DFT results

Task: estimate the GGA-PBEsol result for ScYN2 (space group P3m1) (on the lattice of ScInN2).
Answer: orientationally averaged effective hole mass (harmonic average) 2.135 m_0

Q: What does r2SCAN meta-GGA give for Ge2BiSbS5 (space group Cm) (-1.5% uniaxial strain along [001])?
A: The computed E_g^dir is 0.527 eV.